surface reaction Zn(C$_{2}$H$_{5}$)$_{2}$Cl_ads → Zn(C$_{2}$H$_{5}$)$_{2}$_ads + Cl_ads on single-crystal W(110)
functional: harmonic transition-state theory on rev-vdW-DF2
remark: this method missed its lab check on barriers; no saddle, as the path falls straight to the products
log10(k$_{rev}$/s⁻¹) at 300 °C, per site at unit coverages: -1.0

formation of CoCl* and Cl* from CoCl$_{2}$* on the Al/Co-terminated CoAl(110) slab with Al preadsorbed at an areal density of 14.3 nm⁻², in-plane cell area 0.91 nm²
functional: harmonic transition-state theory on rev-vdW-DF2
remark: this method missed its lab check on clean surfaces' barriers; the surface itself rearranges; an adsorbed state may be short-lived
log10(k$_{rev}$/s⁻¹) at 300 °C, per site at unit coverages: 9.6

reaction Ti(N(CH3)2)3(NH3)(Cp)* → Ti(N(CH3)2)3(Cp)* + NH3* on N/Ti-terminated TiN(100)
functional: harmonic transition-state theory on RPBE//rev-vdW-DF2
remark: only an estimate, as no saddle converged
log10(k$_{rev}$/s⁻¹) at 300 °C, per site at unit coverages: 5.6

elementary step SiH$_{3}$Cl* → SiH$_{3}$* + Cl* on the Si termination of tetragonal WSi$_{2}$(112) at 16.9 nm⁻² F precoverage, in-plane cell area 1.24 nm²
functional: harmonic transition-state theory on r2SCAN+rVV10//rev-vdW-DF2
remark: the same calculation in rev-vdW-DF2 missed its lab check on clean surfaces' barriers; the surface itself rearranges; the layer rearranges into a higher form than its reference, and a lower one may exist; the layer has a lower arrangement that the search missed; may include a further rebuilding of the surface
log10(k$_{rev}$/s⁻¹) at 300 °C, per site at unit coverages: -16.8

Al(CH$_{3}$)$_{3}$Cl* + Rh(PF$_{3}$)$_{2}$* → Rh(CH$_{3}$)(PF$_{3}$)$_{2}$* + Al(CH$_{3}$)$_{2}$Cl* on Rh(100)
functional: harmonic transition-state theory on RPBE//rev-vdW-DF2
remark: a bond is so stretched that an adsorbate may be little more than its pieces; only an estimate, as no saddle converged
log10(k$_{rev}$/s⁻¹) at 300 °C, per site at unit coverages: -1.4

reaction NH* + O* → OH* + N* on Si-terminated CoSi2(111) precovered with 9.9 N per nm², in-plane cell area 1.12 nm²
functional: harmonic transition-state theory on rev-vdW-DF2
remark: this method missed its lab check on clean surfaces' barriers; the surface itself rearranges; the layer rearranges into a higher form than its reference, and a lower one may exist; the program warned about an electronic state; may include a further rebuilding of the surface
log10(k$_{rev}$/s⁻¹) at 300 °C, per site at unit coverages: 9.3

CO* → C* + O* step on the Ni/Si-terminated NiSi(111) surface at a CO precoverage of 8.6 per nm², in-plane cell area 1.16 nm²
functional: harmonic transition-state theory on RPBE//rev-vdW-DF2
remark: the surface itself rearranges; the layer rearranges into a higher form than its reference, and a lower one may exist; the barrier may be far too high, as the path may not begin at the reactant's lowest pose
log10(k$_{rev}$/s⁻¹) at 300 °C, per site at unit coverages: -8.2

SiH$_{3}$CH$_{3}$* → CH$_{3}$* + SiH$_{3}$* on tetragonal MoSi$_{2}$(112) (Si-terminated) with 19.4 Mo/nm² preadsorbed, in-plane cell area 1.24 nm²
functional: harmonic transition-state theory on RPBE//rev-vdW-DF2
remark: the surface itself rearranges; the layer rearranges into a lower form than its reference; an adsorbed state may be short-lived
log10(k$_{rev}$/s⁻¹) at 300 °C, per site at unit coverages: -2.1

the reaction MoCl* → Mo* + Cl* on Si-terminated Mo3Si(110) precovered with 5.9 Si per nm², 1.35 nm² cell
functional: harmonic transition-state theory on rev-vdW-DF2
remark: this method missed its lab check on clean surfaces' barriers; the surface itself rearranges; the products may have a lower form, or attract
log10(k$_{rev}$/s⁻¹) at 300 °C, per site at unit coverages: 13.1

the reaction H2* → 2 H* on Al/Ir-terminated IrAl(110) precovered with 4.9 I per nm², 1.02 nm² cell
functional: harmonic transition-state theory on optB88-vdW//rev-vdW-DF2
remark: the same calculation in rev-vdW-DF2 missed its lab check on clean surfaces' barriers
log10(k$_{rev}$/s⁻¹) at 300 °C, per site at unit coverages: -2.1
log10(reaction probability per collision from the gas) at 300 °C, site blocking by the layer ignored: -11.4

the reaction CH3CH2I* → CH2CH2I* + H* on Ru(0001) precovered with 9.8 CO per nm², 1.02 nm² cell
functional: harmonic transition-state theory on rev-vdW-DF2
remark: this method missed its lab check on clean surfaces' barriers; an adsorbed state may be short-lived; only an estimate, as no saddle converged; further bonds break past the saddle
log10(k$_{rev}$/s⁻¹) at 300 °C, per site at unit coverages: 9.7

ligand-dissociation step Ir(cyclo[CCHCHCHCH])(C$_{2}$H$_{4}$)$_{2}$* ⟶ Ir(C$_{2}$H$_{4}$)$_{2}$* + cyclo[CCHCHCHCH]* at the Ir(100) surface
functional: harmonic transition-state theory on r2SCAN+rVV10//rev-vdW-DF2
remark: the same calculation in rev-vdW-DF2 missed its lab check on barriers; a bond is so stretched that an adsorbate may be little more than its pieces
log10(k$_{rev}$/s⁻¹) at 300 °C, per site at unit coverages: 7.1

elementary step CH$_{3}$CH$_{2}$I* → CH$_{2}$CH$_{2}$I* + H* on Cl-covered Mo(110) with 8.9 preadsorbed Cl atoms per nm², in-plane cell area 1.12 nm²
functional: harmonic transition-state theory on rev-vdW-DF2
remark: this method missed its lab check on clean surfaces' barriers; the layer rearranges into a higher form than its reference, and a lower one may exist; the barrier may be too high, as the path starts above the reactants' lowest state
log10(k$_{rev}$/s⁻¹) at 300 °C, per site at unit coverages: 9.1

the reaction SiH4* + Cl* → SiH3* + HCl* on Si-terminated PtSi(011) (axes b < a < c) precovered with 6.3 Cl per nm², 1.58 nm² cell
functional: harmonic transition-state theory on optB88-vdW//rev-vdW-DF2
remark: the same calculation in rev-vdW-DF2 missed its lab check on clean surfaces' barriers; the surface itself rearranges; only an estimate, as no saddle converged
log10(k$_{rev}$/s⁻¹) at 300 °C, per site at unit coverages: 4.2

cleavage of adsorbed SiBrI$_{3}$ into adsorbed SiI$_{3}$ and one Br adatom on the Si-terminated (021) face of TiSi$_{2}$ in the C49 structure (lattice constants ordered a < c < b)
functional: harmonic transition-state theory on RPBE//rev-vdW-DF2
remark: the surface itself rearranges; an adsorbate has partly split; a lower path, on which other bonds change too, may exist; further bonds break past the saddle
log10(k$_{rev}$/s⁻¹) at 300 °C, per site at unit coverages: 0.9